Calculated properties

| compound | symmetry | system | functional | remark | result |
|---|---|---|---|---|---|
| Ti3Pd5 | P4/mmm | -1.6% biaxial strain in the (110) plane | HSE12s | - | volume 14.9 Å³/atom |
| Pt5S3Se5Te2 | P3m1 | -3% biaxial strain in the (0001) plane, other dimensions held | LDA | - | density of states within about 0.4 eV of the Fermi level 0.315 states/eV per atom |
| Au₂Si | Cmcm | - | r2SCAN | - | volume 19.5 Å³/atom |
| In₃AlP₃Sb | R3m | - | PBEsol | - | volume 26.1 Å³/atom |
| CaAlF₆ | Fm3̄m | - | HSE06 | - | density of states within about 0.2 eV of the Fermi level 1.219 states/eV per atom |
| Pb₂Sn₂HgS₅ | Cm | - | TASK | doubtful | mean electron effective mass 0.26 m_e |
| Ag3TaSSe3 | R3m | - | rev-vdW-DF2 | - | formation energy -0.39 eV/atom |
| zinc-blende BeSe | - | +1% biaxial strain in the (001) plane, other dimensions held | PBEsol | - | static dielectric constant 7.8 |
| Y₂Ru₂Zn | Immm | - | r2SCAN | - | lattice constant a 4.304 Å; lattice constant b 5.523 Å; lattice constant c 8.356 Å; density 7.446 g/cm³; mean distance to the nearest neighbour 2.678 Å; shortest distance from Zn to its first shell of neighbours 2.636 Å |
| InGaNAs | R3m | -3% biaxial strain in the (0001) plane | r2SCAN+D4 | - | volume 18.1 Å³/atom |
| InSbSSe₂ | P3m1 | +4.5% shear strain between [11-20] and [1-100] | rVV10 | - | lowest optical phonon at the zone centre (negative if imaginary) 31.73 cm⁻¹ |
| SbOF | R3̄m | - | HSE06 | - | density 5.394 g/cm³; mean distance to the nearest neighbour 2.125 Å; lattice constant a 3.992 Å; mean distance from the Sb site to its 8 nearest neighbours 2.482 Å |